r²SCAN predicts that CoNi5Pt2 (space group No. 123) has a computed band gap E_g of 0.00 eV.
r²SCAN gives Tl2SnTeO6 (space group No. 163) a computed band gap E_g of 2.94 eV.
HSE gives Cs2OsO4Br2 (space group R3m) a computed band gap E_g of 2.07 eV.
HSE predicts that LiV3O4 (space group No. 139) has a computed band gap E_g of 0.95 eV.
HSE gives YB3O6 (space group No. 146) a computed band gap E_g of 6.77 eV.
r²SCAN gives Li2ZrTiO4 (space group No. 119) a computed band gap E_g of 0.00 eV.
GGA-PBE gives Cs2NiAs2 (space group Cmcm) a computed band gap E_g of 0.46 eV.
HSE predicts that K3Li3P2 (space group No. 166) has a computed band gap E_g of 1.91 eV.